Relaxed structures from a DFT study of Al on Si's site at the Si core of the 90° Shockley partial in SiC (F-43m)

They can include metastable forms and reference structures, such as a clean host or a free molecule. Learned potentials proposed many of the starting structures, and made any amorphous part.

The defect in the dipole's cell (AlC288Si287, charge +1), relaxed in r2SCAN:
576
Lattice="15.0888 -15.1411 0.0158 16.9147 15.1411 -0.0209 0 0 12.3218" pbc="T T T"
C 8.445 -7.882 0.016
C 15.647 -5.363 0.004
C 20.928 -5.378 0.005
Si 22.701 -4.783 0.021
Si 6.595 -4.684 0.012
Si 17.433 -4.733 0.002
C 22.754 -2.899 0.022
C 27.846 -2.916 0.005
C 6.445 -2.82 0.011
C 12.197 -2.826 0.001
Si 2.876 -2.203 0.009
Si 14.029 -2.206 0.002
C 2.634 -0.308 0.019
C 14.279 -0.316 0.003
Si 6.032 0.399 0.033
C 16.271 2.211 -0.004
C 27.269 2.158 0.003
Si 18.077 2.843 -0.007
Si 29.044 2.83 -0.009
Si 12.819 2.898 -0.003
C 18.15 4.732 -0.001
C 23.549 4.682 0.027
C 12.859 4.761 0.003
Si 25.352 5.332 0.003
Si 14.627 5.378 0.001
Si 19.948 5.354 0.003
C 9.34 7.244 -0.003
C 19.963 7.25 0.001
C 14.633 7.254 0.004
Si 11.104 7.856 0.019
Si 16.4 7.888 -0.002
Si 21.754 7.884 0.006
C 11.082 9.716 0.046
C 16.363 9.775 -0.006
C 21.725 9.779 -0.004
Si 12.828 10.357 0.004
Si 18.128 10.408 -0.008
C 18.03 12.3 -0.017
Si 10.934 0.494 0.094
Si 23.544 2.757 0.064
Si 24.524 -2.322 0.169
C 25.057 -0.499 0.604
Si 8.743 0.517 1.213
C 26.592 -0.493 1.314
C 13.055 -12.936 1.544
Si 14.813 -12.294 1.548
C 14.74 -10.406 1.547
C 20.028 -10.358 1.533
Si 16.504 -9.768 1.546
C 11.133 -7.891 1.547
C 16.492 -7.883 1.544
C 21.776 -7.878 1.539
Si 12.93 -7.256 1.547
Si 23.546 -7.288 1.55
Si 18.261 -7.247 1.543
C 12.97 -5.355 1.548
C 18.293 -5.367 1.542
C 7.556 -5.295 1.546
Si 20.068 -4.75 1.545
Si 9.386 -4.666 1.522
Si 14.773 -4.732 1.546
C 20.15 -2.867 1.538
C 9.481 -2.774 1.524
C 14.881 -2.838 1.547
Si 11.323 -2.189 1.54
Si 16.696 -2.206 1.538
C 22.17 -0.381 1.487
C 16.929 -0.318 1.524
Si 13.484 0.337 1.55
Si 18.759 0.312 1.496
Si 30.175 0.313 1.507
C 3.257 2.233 1.533
C 13.636 2.221 1.538
C 18.956 2.2 1.526
C 8.443 2.328 1.48
Si 20.794 2.805 1.532
Si 4.973 2.92 1.518
Si 10.198 2.95 1.534
Si 15.422 2.852 1.538
C 15.49 4.737 1.54
C 20.845 4.709 1.541
C 26.244 4.665 1.538
C 10.217 4.794 1.538
Si 6.693 5.411 1.511
Si 11.988 5.384 1.544
Si 17.273 5.369 1.539
C 17.288 7.258 1.539
C 22.668 7.252 1.548
Si 13.748 7.874 1.546
Si 19.07 7.889 1.539
C 13.714 9.75 1.547
C 19.038 9.785 1.535
Si 15.463 10.395 1.535
Si 20.819 10.427 1.533
C 15.372 12.281 1.522
Si 17.11 12.928 1.522
C 16.897 14.821 1.512
Si 11.132 -9.805 1.551
Si 7.547 -7.228 1.557
C 23.543 -5.443 1.558
Si 25.292 -4.835 1.624
C 3.808 -2.814 1.563
Si 21.925 -2.27 1.552
Si 26.966 -2.328 1.553
Si 5.598 -2.162 1.553
C 5.324 -0.259 1.608
C 11.703 -0.302 1.582
Si 3.47 0.349 1.562
Si 26.269 2.728 1.55
Si 22.654 5.329 1.566
C 11.987 7.244 1.555
C 25.264 -2.993 1.714
C 24.383 2.108 1.655
Si 23.92 0.234 1.867
C 9.094 -0.28 2.928
Si 8.619 -2.133 3.027
C 29.282 -0.337 3.008
Si 21.339 0.27 3.017
Si 27.402 0.265 2.96
Si 7.575 2.963 3.026
C 7.577 4.808 3.047
C 15.715 -12.926 3.087
Si 17.459 -12.28 3.09
C 12.052 -10.424 3.087
C 17.394 -10.399 3.086
Si 13.833 -9.783 3.086
Si 19.145 -9.752 3.082
C 8.444 -7.886 3.095
C 13.826 -7.889 3.086
C 19.132 -7.884 3.083
Si 15.608 -7.256 3.084
Si 20.894 -7.268 3.081
Si 10.241 -7.24 3.088
C 15.648 -5.366 3.084
C 20.904 -5.413 3.084
C 10.267 -5.323 3.083
Si 22.67 -4.843 3.091
Si 12.086 -4.712 3.09
Si 17.433 -4.734 3.082
Si 6.657 -4.642 3.088
C 22.677 -3.018 3.088
C 27.849 -2.902 3.1
C 12.183 -2.807 3.103
C 17.536 -2.847 3.079
C 6.65 -2.671 3.086
Si 2.862 -2.204 3.088
Si 14.026 -2.201 3.092
Si 19.326 -2.222 3.076
C 2.624 -0.308 3.085
C 14.275 -0.311 3.103
C 19.543 -0.334 3.055
Si 0.82 0.325 3.069
Si 16.097 0.326 3.078
Si 10.86 0.355 3.102
C 11.012 2.24 3.064
C 16.277 2.212 3.075
C 21.656 2.157 3.094
C 27.244 2.163 3.062
C 5.823 2.352 3.066
Si 18.084 2.842 3.071
Si 29.033 2.819 3.058
Si 12.788 2.86 3.078
C 12.844 4.737 3.083
C 18.156 4.735 3.076
C 23.545 4.681 3.127
Si 25.352 5.327 3.085
Si 9.341 5.405 3.075
Si 14.618 5.365 3.081
Si 19.956 5.358 3.08
C 14.627 7.245 3.084
C 9.338 7.255 3.082
C 19.976 7.264 3.078
Si 11.108 7.85 3.101
Si 16.396 7.883 3.079
Si 21.773 7.904 3.083
C 11.091 9.701 3.128
C 16.359 9.77 3.076
C 21.764 9.829 3.074
Si 12.827 10.359 3.093
Si 18.123 10.405 3.072
C 18.022 12.295 3.066
Si 14.466 12.916 3.054
Si 5.992 0.505 3.19
Si 23.533 2.758 3.184
Si 24.357 -2.346 3.266
C 23.844 -0.512 3.73
Si 8.115 0.516 4.272
C 22.304 -0.501 4.403
C 26.735 -0.38 4.545
C 13.039 -12.94 4.62
Si 14.806 -12.299 4.625
C 14.735 -10.411 4.627
C 20.029 -10.361 4.63
Si 11.151 -9.785 4.63
Si 16.501 -9.771 4.626
C 11.144 -7.881 4.626
C 16.49 -7.887 4.625
C 21.777 -7.876 4.622
Si 12.937 -7.253 4.626
Si 18.258 -7.251 4.623
Si 23.547 -7.279 4.637
Si 7.546 -7.235 4.635
C 12.977 -5.356 4.624
C 18.289 -5.374 4.623
C 23.545 -5.427 4.644
C 7.552 -5.303 4.632
Si 20.062 -4.764 4.622
Si 9.37 -4.674 4.626
Si 14.779 -4.732 4.624
C 20.137 -2.891 4.619
C 3.811 -2.83 4.622
C 14.89 -2.841 4.625
C 9.406 -2.736 4.636
Si 21.908 -2.327 4.61
Si 26.96 -2.272 4.63
Si 5.586 -2.159 4.62
Si 16.7 -2.206 4.62
C 16.927 -0.318 4.617
Si 3.419 0.342 4.636
Si 13.436 0.341 4.646
Si 18.737 0.317 4.6
Si 30.152 0.309 4.568
C 3.255 2.231 4.618
C 13.631 2.222 4.62
C 18.944 2.205 4.615
C 8.434 2.322 4.556
Si 15.422 2.849 4.616
Si 20.774 2.82 4.619
Si 26.339 2.807 4.636
Si 4.975 2.916 4.62
Si 10.193 2.91 4.599
C 15.49 4.735 4.62
C 20.838 4.72 4.625
C 26.28 4.71 4.621
C 10.213 4.77 4.61
Si 22.647 5.34 4.647
Si 6.695 5.41 4.597
Si 11.983 5.375 4.625
Si 17.274 5.366 4.618
C 11.986 7.237 4.637
C 17.289 7.256 4.618
C 22.665 7.258 4.629
Si 13.747 7.869 4.626
Si 19.071 7.886 4.618
C 13.716 9.742 4.626
C 19.038 9.781 4.612
Si 15.462 10.396 4.614
Si 20.818 10.418 4.611
C 15.369 12.286 4.601
Si 17.108 12.929 4.601
C 16.89 14.823 4.581
Si 25.301 -4.824 4.682
C 25.278 -2.973 4.738
Si 11.3 -2.166 4.652
C 5.182 -0.285 4.672
C 11.573 -0.273 4.693
C 24.557 2.142 4.74
Si 24.989 0.26 4.952
C 7.818 -0.287 5.985
Si 21.512 0.261 6.046
Si 8.328 -2.153 6.104
C 19.63 -0.337 6.1
C 29.363 -0.34 6.124
Si 27.567 0.264 6.08
C 21.688 2.158 6.136
C 5.871 2.258 6.143
Si 7.582 2.943 6.106
C 7.576 4.794 6.13
Si 9.342 5.393 6.148
C 18.033 12.299 6.144
Si 14.47 12.907 6.141
C 15.711 -12.927 6.167
Si 17.455 -12.28 6.168
C 12.056 -10.42 6.17
C 17.395 -10.396 6.167
Si 13.836 -9.78 6.169
Si 19.145 -9.738 6.162
C 8.444 -7.883 6.177
C 13.827 -7.886 6.167
C 19.138 -7.868 6.163
Si 15.609 -7.254 6.166
Si 10.244 -7.246 6.165
Si 20.906 -7.249 6.162
C 15.649 -5.364 6.165
C 20.928 -5.378 6.166
C 10.276 -5.332 6.154
Si 22.701 -4.783 6.182
Si 6.605 -4.702 6.171
Si 12.094 -4.722 6.163
Si 17.435 -4.733 6.163
C 22.754 -2.899 6.183
C 27.845 -2.916 6.167
C 6.528 -2.805 6.166
C 12.197 -2.825 6.163
C 17.542 -2.843 6.16
Si 2.879 -2.202 6.169
Si 14.036 -2.203 6.163
Si 19.339 -2.22 6.151
C 2.624 -0.31 6.183
C 14.282 -0.315 6.165
Si 0.809 0.324 6.158
Si 16.089 0.325 6.152
Si 6.042 0.368 6.175
C 16.273 2.212 6.157
C 27.269 2.157 6.164
C 11.062 2.343 6.154
Si 18.078 2.844 6.154
Si 23.544 2.757 6.224
Si 29.044 2.828 6.153
Si 12.822 2.901 6.159
C 18.151 4.734 6.16
C 23.549 4.682 6.188
C 12.863 4.764 6.165
Si 25.352 5.33 6.164
Si 14.629 5.38 6.162
Si 19.95 5.355 6.164
C 9.339 7.244 6.158
C 14.635 7.256 6.165
C 19.966 7.254 6.162
Si 11.104 7.855 6.179
Si 16.401 7.888 6.159
Si 21.757 7.886 6.167
C 11.081 9.716 6.207
C 16.364 9.775 6.155
C 21.733 9.789 6.156
Si 12.828 10.356 6.165
Si 18.129 10.408 6.152
Si 24.524 -2.322 6.33
Si 10.919 0.501 6.283
C 25.057 -0.499 6.765
Si 8.792 0.515 7.341
C 26.592 -0.493 7.475
C 9.408 -2.729 7.61
C 22.17 -0.38 7.648
C 8.446 2.322 7.629
C 13.055 -12.937 7.705
Si 14.813 -12.294 7.708
C 14.74 -10.407 7.708
C 20.03 -10.365 7.692
Si 11.132 -9.808 7.711
Si 16.504 -9.768 7.706
C 11.134 -7.894 7.706
C 16.493 -7.884 7.705
C 21.776 -7.879 7.699
Si 12.932 -7.259 7.707
Si 23.546 -7.289 7.71
Si 7.547 -7.234 7.72
Si 18.261 -7.247 7.704
C 12.973 -5.357 7.705
C 18.294 -5.367 7.704
C 23.543 -5.443 7.719
C 7.553 -5.299 7.708
Si 20.068 -4.75 7.706
Si 9.372 -4.669 7.673
Si 14.776 -4.733 7.705
C 20.151 -2.867 7.7
C 3.827 -2.815 7.715
C 14.887 -2.838 7.704
Si 21.925 -2.27 7.713
Si 26.966 -2.328 7.714
Si 5.615 -2.161 7.731
Si 11.334 -2.165 7.689
Si 16.7 -2.205 7.697
C 11.725 -0.297 7.749
C 16.933 -0.318 7.684
Si 3.467 0.348 7.716
Si 13.491 0.335 7.717
Si 18.76 0.313 7.657
Si 30.175 0.312 7.669
C 3.261 2.231 7.692
C 13.64 2.222 7.7
C 18.957 2.2 7.687
Si 26.269 2.727 7.711
Si 20.794 2.806 7.693
Si 4.978 2.912 7.67
Si 15.424 2.853 7.699
Si 10.2 2.953 7.687
C 15.492 4.738 7.702
C 20.845 4.71 7.702
C 26.244 4.665 7.699
C 10.217 4.797 7.699
Si 22.654 5.329 7.727
Si 6.694 5.41 7.669
Si 11.989 5.385 7.704
Si 17.275 5.37 7.7
C 11.988 7.245 7.716
C 17.29 7.26 7.7
C 22.668 7.252 7.709
Si 13.748 7.875 7.707
Si 19.072 7.89 7.7
C 13.714 9.75 7.708
C 19.042 9.787 7.695
Si 15.463 10.396 7.696
Si 20.823 10.426 7.696
C 15.371 12.282 7.682
Si 17.11 12.928 7.681
C 16.896 14.821 7.675
Si 25.292 -4.835 7.785
C 5.333 -0.265 7.762
C 24.383 2.107 7.816
C 25.264 -2.994 7.875
Si 23.919 0.234 8.028
C 9.066 -0.271 9.094
Si 27.402 0.265 9.122
C 15.717 -12.926 9.247
Si 17.461 -12.279 9.248
C 12.052 -10.425 9.248
C 17.395 -10.399 9.246
Si 13.833 -9.783 9.247
Si 19.146 -9.753 9.24
C 13.826 -7.889 9.246
C 19.132 -7.885 9.243
Si 15.608 -7.256 9.245
Si 20.895 -7.269 9.241
Si 10.241 -7.239 9.241
C 15.648 -5.366 9.244
C 20.904 -5.414 9.245
C 10.266 -5.32 9.225
Si 12.086 -4.712 9.243
Si 17.433 -4.734 9.243
C 22.677 -3.018 9.249
C 12.186 -2.809 9.245
C 17.536 -2.846 9.24
Si 2.866 -2.204 9.247
Si 14.03 -2.2 9.244
Si 19.327 -2.222 9.237
Si 8.613 -2.131 9.202
C 2.634 -0.307 9.246
C 19.543 -0.334 9.216
C 29.282 -0.336 9.169
Si 0.822 0.326 9.23
Si 16.103 0.325 9.241
Si 21.339 0.27 9.178
C 11.011 2.243 9.223
C 16.279 2.212 9.237
C 27.244 2.163 9.224
C 5.826 2.346 9.225
Si 18.085 2.842 9.232
Si 29.033 2.819 9.219
Si 12.79 2.861 9.235
Si 7.58 2.96 9.175
C 12.844 4.738 9.243
C 18.156 4.736 9.238
C 7.577 4.806 9.205
Si 25.352 5.328 9.247
Si 9.342 5.407 9.234
Si 14.619 5.366 9.241
Si 19.956 5.358 9.242
C 14.628 7.246 9.244
C 9.337 7.255 9.243
C 19.976 7.264 9.24
Si 16.397 7.883 9.24
Si 21.773 7.904 9.246
C 16.36 9.771 9.236
C 21.764 9.828 9.236
Si 18.125 10.406 9.233
C 18.024 12.297 9.221
Si 14.466 12.916 9.214
C 8.444 -7.885 9.257
Si 22.67 -4.843 9.252
Si 6.657 -4.645 9.258
C 27.849 -2.902 9.261
C 6.65 -2.676 9.257
C 14.288 -0.311 9.264
Si 10.861 0.36 9.257
Si 5.977 0.506 9.334
C 21.656 2.157 9.256
Si 23.533 2.758 9.345
C 23.545 4.681 9.288
Si 11.108 7.851 9.262
C 11.091 9.701 9.289
Si 12.828 10.36 9.254
Si 24.357 -2.346 9.427
C 23.844 -0.512 9.891
Si 8.132 0.533 10.468
C 22.304 -0.501 10.564
C 9.472 -2.768 10.722
C 26.735 -0.38 10.707
Si 30.152 0.31 10.729
C 8.435 2.335 10.713
C 16.893 14.824 10.741
C 13.04 -12.939 10.781
Si 14.807 -12.298 10.786
C 14.736 -10.41 10.788
C 20.03 -10.357 10.787
Si 11.15 -9.783 10.789
Si 16.502 -9.771 10.787
C 11.143 -7.877 10.783
C 16.49 -7.886 10.786
C 21.778 -7.876 10.782
Si 12.936 -7.251 10.785
Si 18.258 -7.251 10.783
Si 23.547 -7.278 10.799
Si 7.546 -7.229 10.799
C 12.975 -5.354 10.782
C 18.288 -5.374 10.784
C 23.545 -5.426 10.805
C 7.555 -5.297 10.796
Si 20.061 -4.764 10.783
Si 25.302 -4.824 10.844
Si 9.382 -4.662 10.777
Si 14.776 -4.732 10.784
C 20.136 -2.891 10.781
C 3.799 -2.825 10.776
C 14.886 -2.841 10.783
Si 21.907 -2.327 10.771
Si 26.96 -2.271 10.791
Si 5.583 -2.172 10.803
Si 11.298 -2.186 10.795
Si 16.698 -2.206 10.781
C 5.211 -0.283 10.832
C 11.574 -0.282 10.841
C 16.929 -0.318 10.78
Si 13.444 0.34 10.8
Si 18.739 0.316 10.762
Si 3.425 0.352 10.795
C 3.256 2.235 10.777
C 13.629 2.221 10.78
C 18.944 2.205 10.776
Si 15.422 2.85 10.776
Si 20.774 2.82 10.78
Si 26.339 2.808 10.797
Si 4.976 2.923 10.783
Si 10.193 2.918 10.754
C 15.489 4.735 10.781
C 20.838 4.72 10.787
C 26.28 4.711 10.782
C 10.214 4.774 10.771
Si 22.648 5.341 10.809
Si 6.697 5.41 10.757
Si 11.984 5.377 10.785
Si 17.274 5.366 10.779
C 11.986 7.238 10.798
C 17.288 7.256 10.779
C 22.665 7.258 10.791
Si 13.748 7.87 10.786
Si 19.07 7.886 10.78
C 13.716 9.743 10.787
C 19.036 9.781 10.773
Si 15.463 10.396 10.775
Si 20.817 10.419 10.776
C 15.37 12.287 10.761
Si 17.11 12.93 10.76
C 25.279 -2.973 10.899
C 24.557 2.142 10.901
Si 24.989 0.26 11.113
C 7.785 -0.218 12.171
Si 21.512 0.261 12.207
Si 27.568 0.264 12.24
C 15.711 -12.926 12.328
Si 17.456 -12.278 12.332
C 12.056 -10.416 12.331
C 17.395 -10.395 12.327
Si 13.836 -9.778 12.33
Si 19.145 -9.736 12.323
C 13.825 -7.884 12.328
C 19.138 -7.866 12.324
Si 15.608 -7.253 12.327
Si 10.243 -7.242 12.325
Si 20.906 -7.249 12.323
C 10.278 -5.334 12.314
Si 12.092 -4.721 12.323
C 17.539 -2.844 12.321
Al 8.343 -2.166 12.272
Si 19.337 -2.22 12.313
C 19.63 -0.337 12.262
C 29.364 -0.34 12.284
Si 0.812 0.326 12.316
Si 16.088 0.324 12.313
C 21.688 2.158 12.297
C 5.859 2.279 12.31
C 11.05 2.334 12.313
Si 7.579 2.946 12.272
C 7.577 4.796 12.292
Si 9.343 5.394 12.31
Si 14.471 12.907 12.302
